First-principles data

## Ge–N bond-breaking step in wet etching of surface-oxidized germanium nitride by aqueous HF with H3O⁺ (GeF3-NHGe(OH)3 cluster), 3 further explicit waters, etchant at 1 mol/L, its parts already together, associative path
ωB97M-V/SMD//B3LYP-D4 results
remark: this method missed its lab check; in ωB97M-V/SMD it lies below a neighboring minimum, so is no barrier from that side
Gibbs energy of the first transition state relative to the separated reactants (Ge-O forms, 25 °C): 26.9 kJ/mol

## bare W(110), O atom (in C5H13O2Si; bonded to C and Si, and to W of the surface; one of 2 alike) of reacted Si(nPr)(OMe)3 (split into C5H13O2Si (on W) and CH3O (on W)), coverage 0.67 per nm²
r2SCAN on r2SCAN+rVV10 geometries results
remark: other products may be lower
Bader charge of O (ground state): -1.38 e
Bader charge of O (with the core hole, counting its charge): -0.83 e
adsorbate's gain of Bader electrons with the core hole (which overstates the charge transfer): 0.53
range of the initial-state O 1s shifts over the like atoms (highest less lowest): 0.11 eV

## isolated Ag adatom on Al(111) under 3% biaxial tensile strain
DFT (PBEsol) results
remark: not checked against measurements
hopping diffusion barrier in the easiest direction: 0.047 eV
barrier for exchange with a surface atom: 0.409 eV

## θ-aluminum oxide (space group C2/m), complex of a vacancy on the aluminum sublattice and hydrogen in an interstitial position (V(Al)–H(i)), charge 0, spin 1, on the Al site with 4 O at a mean 1.77 Å, about C1 symmetry, nucleus: Al with 6 O at 1.81 to 1.97 Å, part of the defect, 3.53 Å from the atom with the most spin
r2SCAN on HSE06 geometries results
quadrupole coupling eQVzz/h of ²⁷Al: 5.52 MHz
net spin on the atom (in its Voronoi cell): -0.008 electrons

## amorphous oxide with a metal composition of In:Ga:Zn = 1:3:2, Zn atom (bonded to 5 O; to 4 O without the defect; 2.35 Å from the defect) at interstitial H (charge -1; as a hydroxyl; nearest metals Zn at 2.4 Å, Zn at 2.4 Å, Zn at 2.4 Å, Ga at 2.6 Å and In at 2.7 Å)
LAK on r2SCAN geometries results
remark: such values missed their lab check; a learned potential made the glass; metals trap two of the electrons, and in HSE06 such forms are almost never as stable as charge +1; includes a lasting rearrangement of the glass
quadrupole coupling C_Q of ⁶⁷Zn: -21.5 MHz

## Si0.5Ge0.5(100), dimers OH-terminated on Si and H-terminated on Ge, alternating sides along the row, band of the Si-O stretch of O bonded to Hf and Si (mixed with the Hf-O stretch of O bonded to Hf and Si; one mode per cell) at the reacting site after the step O-H* + HfCl4 → O-HfCl3* + HCl, 1.2 nm² cell
DFT (PBEsol) results
remark: one random arrangement of the alloy; the product may have lower forms
mean length of the stretching bonds: 1.682 Å

## non-crystalline Ga-Zn oxide of metal composition Ga:Zn = 1:1, Ga atom (bonded to 4 O; 3.42 Å from the defect) at interstitial H (charge -1; as a hydroxyl; nearest metals Zn at 2.4 Å, Zn at 2.4 Å, Zn at 2.6 Å, Zn at 2.7 Å and Zn at 3.2 Å)
LAK on r2SCAN geometries results
remark: such values missed their lab check; a learned potential made the glass; metals trap two of the electrons; includes a lasting rearrangement of the glass
quadrupole coupling C_Q of ⁷¹Ga: 16.0 MHz

## V_O + 2F defect close to the HfO2/Ge(001) interface, 0.4 Å into the amorphous HfO2 from interface 1, the upper (001) face of Ge against HfO2
DFT (r2SCAN) results
remark: one site in one model; includes a wider rearrangement of the stack; not checked against measurements
binding energy (positive if bound) relative to 2 free F atoms (charge 0 before and after): 10.45 eV
binding energy (positive if bound) relative to 2 free F atoms (charge -1 before and after): 10.57 eV
binding energy (positive if bound) relative to 2 free F atoms (charge -2 before and after): 10.42 eV
binding energy (positive if bound) relative to 2 free F atoms (Fermi level at the VBM of Ge): 10.45 eV
binding energy (positive if bound) relative to 2 free F atoms (Fermi level at mid-gap of Ge): 10.45 eV
binding energy (positive if bound) relative to 2 free F atoms (Fermi level at the CBM of Ge): 10.45 eV

## β-Si3N4 (10-10), starting from the bare surface, with 3 O in place of 2 N at 0.8 per nm², recoil ejection of O from the surface, kick along the outward normal to the O atom, which has 2 O-Si bonds to the surface and is outermost, 1.32 nm² cell at 0 K, one trajectory after a recoil of 9.445 eV
r2SCAN molecular dynamics results
greatest force pulling the O back: 6.92 eV/Å
rise of the O at the greatest force: 0.62 Å
angle of its flight from the normal (as the O comes clear): 11 degrees
kinetic energy of its lateral motion (as the O comes clear): 0.01 eV
kinetic energy of the slab (as the O comes clear): 0.65 eV
largest displacement in the slab (as the O comes clear): 1.12 Å

## monoclinic HfO2 (space group P21/c), Pb on Hf's site, charge -1, spin 1/2, about C1 symmetry
DD-PBE0 on HSE06 geometries results
remark: this charge is never the stable one
net spin on all the Hf atoms: 0.04 electrons
net spin on all the O atoms: 0.62 electrons
net spin on all the Pb atoms: 0.34 electrons

## Si-Si bond cleavage in SiF3-SiH2SiH3 (a cluster model of silicon) by F⁻ in aqueous solution, 3 further explicit waters, etchant at 1 mol/L, an alternative to the lowest path found, associative path
r2SCAN-D4/SMD//B3LYP-D4 results
remark: this method missed its lab check; rough, as a constrained structure stands in for a saddle
Gibbs energy barrier at 25 °C (largest rise from the reactants or any minimum reached first): 66.1 kJ/mol

## amorphous SiOCN with 11% H (modelled as Si40O40N18C10H14), reaction Si-O + HCl → Si-Cl + H-O of one molecule with one Si-O bond, at one 1.63 Å bond picked for a low transition state and for a low product, with the attacked Si bonded to 4 O, and the leaving O to 2 Si at an angle of 144° to the bond, at the transition state
r2SCAN+rVV10 results
remark: the glass is a bond-switching model
Bader charge of the attacked Si: 3.22 e
Bader charge of the leaving O: -1.54 e
Bader charge of the molecule's Cl: -0.70 e
Bader charge of the transferred H: 0.61 e

## bare amorphous InGaZnO4, band of the antisymmetric C-H stretch of CH3 bonded to two Zn (the higher in wavenumber of 2 such; one mode per cell) at the reacting site after the step AlMe2* → AlMe* + Me* (earlier: AlMe3 monomer dissociates at its bond to Me), 1.2 nm² cell
r2SCAN+rVV10 results
remark: not checked against measurements; one small patch, and a learned potential made the glass; the product may have lower forms
infrared intensity (per cell, field normal to the surface): 0.5 km/mol

## SiH3N(CH3)2* → SiH2N(CH3)2* + H* on W-precovered, Si-terminated tetragonal WSi2(112) (18.5 W/nm²), 1.24 nm² cell
rev-vdW-DF2 results
remark: this method missed its lab check on clean surfaces' barriers; the saddle has no imaginary mode on a rigid slab; the layer is metastable
energy of the transition state relative to the gas-phase reactant: -3.76 eV

## Ge(001)-(2×1):H surface, apart from the reacting sites, reaction Ge2H6(g) → GeH3* + GeH3* (dissociative adsorption; GeH3 goes to the Ge atom and GeH3 to the Sn atom) at neighbouring atoms of two dimers in one row (bare Ge and bare Sn), 2.56 nm² cell
HSE06-D3(BJ)//r2SCAN+rVV10 results
remark: r2SCAN+rVV10 missed its lab check on barriers; a lower path may exist
activation barrier (from the adsorbed state): 0.85 eV
transition-state energy (relative to the separated reactants): 0.12 eV
reverse barrier: 2.40 eV
overall barrier (largest rise from any state to a later one): 0.85 eV

## amorphous oxide with a metal composition of In:Ga:Zn = 2:1:3, O atom (bonded to 1 In, 1 Ga and 2 Zn at 1.85 to 2.33 Å), defect-free, quenched sample 4
r2SCAN with semicore states results
remark: such values missed their lab check; a learned potential made the glass
quadrupole coupling C_Q of ¹⁷O: 2.23 MHz

## the gas-phase protolysis HfF4 + (CH3)2NNH2 → Hf(CH3N(CH3)NH)F3 + HF
collision-limit rate theory on PW6B95-D3(BJ)//ωB97X-D3(BJ) results
remark: the same calculation in ωB97M-V missed its lab check on rates; no saddle was found, and the real rate may be far lower
log10 of an upper bound on the rate constant in cm³ molecule⁻¹ s⁻¹ (100 °C, high-pressure limit): -17.3
log10 of an upper bound on the rate constant in cm³ molecule⁻¹ s⁻¹ (200 °C, high-pressure limit): -15.8
log10 of an upper bound on the rate constant in cm³ molecule⁻¹ s⁻¹ (300 °C, high-pressure limit): -14.8
log10 of an upper bound on the rate constant in cm³ molecule⁻¹ s⁻¹ (400 °C, high-pressure limit): -14.1

## amorphous In-Ga oxide (In:Ga = 1:5), O atom (bonded to 1 In and 2 Ga; 3.61 Å from the defect) at an O vacancy (charge 0; the missing O was bonded to 3 Ga; nearest metals Ga at 1.9 Å, Ga at 2.2 Å, Ga at 2.4 Å, Ga at 2.6 Å and Ga at 3.9 Å)
DFT (r2SCAN) results
remark: not checked against measurements; a learned potential made the glass; with the core hole its sign may differ
initial-state O 1s binding-energy shift (relative to its element's mean in the defect-free film): 0.02 eV
initial-state O 1s binding-energy shift (relative to the same atom without the defect): 0.18 eV

## ZnO (wurtzite), Al content 4.17% of cation sites, compensating cation vacancies 2.08% of cation sites, stress-free, one quasi-random Zn45Al2O48 cell, uniform polarization reversal through the layered hexagonal structure
r2SCAN+rVV10 results
remark: not checked against measurements
switching barrier: 94.5 meV per formula unit
energy of the reversed state relative to the start, with the dopants left in place: 0.4 meV per formula unit

## wurtzite gallium nitride, complex of manganese at the gallium position and sulfur at the nitrogen position (Mn(Ga)–S(N)), net spin 3 μB at charge +2 and 4 μB at charge +1
HISS results
remark: the pair isn't bound at some charges; such values missed their lab check
relaxation energy (charge +2, from the geometry of charge +1): 0.52 eV
Huang Rhys factor (charge +2, from the geometry of charge +1): 11
effective phonon energy (charge +2, along the +2/+1 configuration coordinate): 39 meV
relaxation energy (charge +1, from the geometry of charge +2): 0.60 eV
Huang Rhys factor (charge +1, from the geometry of charge +2): 13
effective phonon energy (charge +1, along the +2/+1 configuration coordinate): 42 meV

## the reaction MoO2* → MoO* + O* on Si-terminated tetragonal MoSi2(112) precovered with 16.9 Si per nm², 1.24 nm² cell
rev-vdW-DF2 results
remark: this method missed its lab check on clean surfaces' barriers; the layer has a lower arrangement that the search missed; the barrier may be far too high, as the path may not begin at the reactant's lowest pose; the saddle has no imaginary mode on a rigid slab; the surface itself rearranges; counts from the reactant's rearranged layer; the clean surface was searched harder than the layer
energy of the transition state less that on the clean surface, both relative to the gas: -1.04 eV

## one Ga atom on a free-standing trigonal-prismatic (1H) WSe2 monolayer with two adjacent Se top-bottom pairs missing, at its deepest site
r2SCAN+rVV10 results
distance from the sheet's mid-plane: 1.40 Å
Bader charge of Ga: 0.11 e
Hirshfeld moment of Ga: 0.01 μB
net spin moment: 1 μB
shortest Ga-W distance: 2.44 Å

## 3C-SiC (F-43m) with Tl on 3.12% of the C sites (1.5×10²¹ cm⁻³), periodic array of neutral dopants, at the undoped r2SCAN lattice, no spin-orbit coupling
LAK on r2SCAN geometries results
remark: not checked against measurements
calculated mean energy of the lowest minority-spin impurity band in the gap (above the valence band edge): 1.80 eV
calculated bottom of the lowest minority-spin impurity band in the gap (above the valence band edge): 1.67 eV
calculated top of the lowest minority-spin impurity band in the gap (above the valence band edge): 2.13 eV
filling of the lowest minority-spin impurity band in the gap: 99 %
share on Tl of the lowest minority-spin impurity band in the gap: 29 %
share on Tl's neighbors of the lowest minority-spin impurity band in the gap: 27 %

## aqueous [WO2Cl2(OH)(H2O)]⁻ + H⁺ + e⁻ → [WOCl2(OH)2(H2O)]⁻
PBE0-D3(BJ)/SMD//B3LYP-D4 with no outer waters results
remark: the same calculation in ωB97M-V/SMD missed its lab check; the method's mean absolute error on like measurements is 0.38 V
standard reduction potential vs SHE: -0.19 V

## reactant complex of the gas-phase abstraction Rh(EtCp)(CO)2 + NH2 → Rh(cyclo[C(CHCH3)CHCHCHCH])(CO)2 + NH3, doublet
ωB97X-D3(BJ) results
entropy at 298 K and 1 bar relative to the separated reactants: -127.4 J/(mol K)
Rh-N distance (additional bond between the two reactants): 2.97 Å
Rh-N Mayer bond order (additional bond between the two reactants): 0.13
total Hirshfeld charge on the first reactant's atoms: 0.07 e
net spin population on the first reactant's atoms: 0.14

## transition state for inward diffusion of N at Ti5Si3(0001) with mixed Si/Ti termination, the most weakly bound atom of an adsorbed layer of 4.2 N atoms/nm² (2 per cell), with the others left on the surface, between its most stable site on the surface and that up to 2.15 Å deep
rev-vdW-DF2 results
remark: a whole plane shifted sideways, so it may depend on the slab's size
height of N above the clean surface's top atoms: -1.63 Å
distance from N to the nearest Si: 1.78 Å
distance from N to the nearest Ti: 1.85 Å
distance from N to the nearest other N of the layer: 3.18 Å
Bader charge of N: -1.86 e

## cobalt monosilicide (space group P2_13), V_Si–B complex, B next to 7 Co and 6 Si, including the vacancy's formation, B taken from α-rhombohedral B, removed Si referred to the pure element
DFT (r2SCAN) results
remark: not checked against measurements
solution energy (without zero-point energy): 1.65 eV

## gas-phase dissociative ionization e⁻ + MoOCl(NMe2) → MoOCl + NMe2⁺ (rearranged) + 2 e⁻
r2SCAN-D4//ωB97X-D3(BJ) results
remark: not checked against measurements; a ground state's spin is unsure
thermochemical threshold energy at 0 K: 9.24 eV

## alpha-tin monoxide, complex of hydrogen in an interstitial position and hydrogen in an interstitial position (H(i)–H(i)), charge 0, C4v symmetry, local vibrational mode: the highest of 3, mainly a stretch of H-H
PBEsol at r2SCAN's lattice results
harmonic wavenumber: 3808 cm-1

## amorphous SiO2 with a surface OH density of 4.1 nm⁻², reaction (O)2Al(OiPr)* + H2O → (O)2Al(OH)* + iPrOH (co-reactant's ligand exchange; following O-H* + AlMe2(OiPr) → O-AlMe(OiPr)* + CH4 and then O-H* + O-AlMe(OiPr)* → (O)2Al(OiPr)* + CH4; the grafted Al is bonded to two O, one OH and one Si of the surface), 1.45 nm² cell
transition-state theory on HSE06-D3(BJ)//r2SCAN+rVV10 with a ωB97M-V cluster correction results
remark: r2SCAN+rVV10 missed its lab check on barriers; one patch of a glass that a learned potential made; the products lie above the transition state
log10 of the rate constant of crossing the barrier in s⁻¹ (from the adsorbed state, 100 °C): 7.2
log10 of the rate constant of crossing the barrier in s⁻¹ (from the adsorbed state, 200 °C): 8.2
log10 of the rate constant of crossing the barrier in s⁻¹ (from the adsorbed state, 300 °C): 8.9
log10 of the rate constant of crossing the barrier in s⁻¹ (from the adsorbed state, 400 °C): 9.4

## Si(110) covered with hydrogen except at the reacting site, band of the bend of SiH bonded to three Si (8 modes per cell) at the reacting site after the step GaCl3(g) → GaCl2* + Cl* (at two bonded surface atoms (bare Si and bare Si)), 1.3 nm² cell
r2SCAN+rVV10 results
remark: not checked against measurements; the product may have lower forms
infrared intensity (per cell, field normal to the surface): 3.8 km/mol

## aqueous conversion of [CdBr(H2O)5]⁺ (distorted octahedral, singlet) to [CdBr(H2O)3]⁺ (tetrahedral, singlet), balanced by liquid water
ωB97M-V/SMD//B3LYP-D4 with no outer waters results
remark: not checked against measurements
standard Gibbs energy change at 25 °C: 13.7 kJ/mol